Formula	Space group	Method	Formation energy [eV/atom]
Gd2PtCd2In6	P4/mmm	PBE+U	-0.43
CaNbAsO6	P312	SCAN	-2.45